formula, space group, system, functional, remark, thermopower S with 1e+18 carriers/cm³ at 600 K [μV/K], thermopower S with 1e+19 carriers/cm³ at 600 K [μV/K], thermopower S with 1e+20 carriers/cm³ at 600 K [μV/K], thermopower S with 1e+21 carriers/cm³ at 600 K [μV/K]
Sc₂GeTe₄, C2/m, conduction electrons, r2SCAN+SOC, "The undoped crystal's own electrons and holes change the coefficient by 10 μV/K or more up to 10¹⁹ per cm³ at 600 K and up to 10²⁰ at 900 K, and the second set's often at heavier doping and lower temperature too. Those values hang on the gap, and on giving electrons and holes the same relaxation time. r2SCAN usually makes a gap too narrow. HSE06 gives these bands a gap of 0.66 eV", -204, -378, -225, -71
Ba₃SiS₅, I4/mcm, p-type transport, r2SCAN+SOC, -, 638, 442, 258, 112
Y₂Se₃, Fddd, p-type transport, HSE06+SOC, -, 579, 382, 194, 56
Ca₂BiO₂(AsO₄), Cmc2₁, conduction electrons, r2SCAN+SOC, -, -652, -454, -258, -72
KBaPO₄, Pnma, p-type transport, r2SCAN+SOC, "The holes are so heavy that they may hop rather than move in bands, which the calculation assumes", 829, 631, 432, 234
As₅Te₇I, Cm, conduction electrons, HSE06+SOC, -, -504, -365, -180, -49
Ca2Zn2P3, C2/m, electrons, HSE06+SOC, -, -585, -387, -192, -26
Na3In(PO4)2, C2/m, holes, HSE06+SOC, -, 706, 508, 313, 139